Within r²SCAN, the (001) face of tetragonal MnSi2 (manganese disilicide) in I4/mmm, No. 139 (7.3-Å-thick slab) is found to have a density of states within about 0.2 eV of the Fermi energy of 0.360 states/eV per atom, a spin polarization around the Fermi energy of -38.67 % and a largest on-site spin moment of 2.419 μB.
The (110) face of tetragonal Ba5Zn4Ga in P4/mmm, No. 123 (11.3-Å-thick slab) was studied in r²SCAN, where its surface energy equals 0.46 J/m2.
Within r²SCAN, monoclinic SrLa5Au6 in C2/m, No. 12 is found to have a cell length a of 5.347 Å, a b-axis length of 16.07 Å and a c-axis lattice parameter of 7.530 Å.
Within r2SCAN+D3(BJ), a neutral aluminum-on-platinum antisite (AlPt) in orthorhombic Pt2CuAl6 in Immm, No. 71 (pure-element reservoirs, 36-atom supercell) (remark: doubtful) is found to have a formation energy E_f of 2.91 eV.
Within MACE-MPA-0 (machine-learned potential), selenium on the sulfur site (SeS) (site 2 of 3) in monoclinic Ba2Sn3S8 in C2/m, No. 12 (on 1 of 16 sublattice sites) is found to have a substitutional energy of 0.04 eV.
The (100) face of orthorhombic Ni5Sn in Cmmm, No. 65 (5.5-Å-thick slab) was studied in r²SCAN (remark: doubtful), where its electron work function equals 4.72 eV.
Within HSE, a neutral Ta vacancy (site 1 of 2) in Ta2Mo3CrC6 in P3m1 (48-atom cell) is found to have a density of states within about 0.4 eV of the Fermi energy of 0.288 states/eV per atom.
Within r²SCAN, tetragonal MgLu2Ge2 in P4/mbm, No. 127 is found to have a cell length a of 7.108 Å, a c-axis lattice parameter of 4.131 Å, a density of 8.268 g cm⁻³, an average nearest-neighbour interatomic distance of 2.711 Å and a smallest interatomic separation of 2.502 Å.
Within HSE, hexagonal SrIn2N2 in P6_3/mmc, No. 194 is found to have a computed max. energy gap near E_F of 1.125 eV and a computed E_gap (HOMO-LUMO) of 1.125 eV.
In experiments on undoped SiC (8H, P63mc), the band gap is 2.86 eV (indirect, exciton gap). Cadmium on the silicon site (CdSi) (site 3 of 4) in 8H-carborundum (dopant: Cd, 12.5%) was studied in r²SCAN, where its computed max. energy gap near E_F equals 0.204 eV and its computed E_gap (HOMO-LUMO) equals 0.000 eV.
The (001) surface of CsAlSe2 in C2/c (5.5 Å film) was studied in HSE, where its computed smallest direct gap equals 3.493 eV.
Within HSE, the (101) surface of V2Co2Zn in P4/mbm (9.9 Å film) is found to have an electron work function of 3.94 eV.
The (110) surface of Mg3IrAu2 in P4/mmm (13.4 Å film) was studied in GGA-PBEsol, where its surface energy equals 1.33 J/m2.
Sulfur on the nitrogen site (SN) (site 3 of 6) in tetragonal ordered Zr0.5Ti0.5N in P4mm, No. 99 (on 1 of 24 sublattice sites) was studied in r²SCAN, where its substitutional energy equals 3.35 eV.
Within r²SCAN, the (001) face of monoclinic Mg2Pd2Ga3 in C2/m, No. 12 (6.2-Å-thick slab) is found to have an electron work function of 4.26 eV.
The (100) face of tetragonal PbSn4SeTe4 in I4/mmm, No. 139 (8.8-Å-thick slab) was studied in LAK, where its computed smallest direct gap equals 0.671 eV.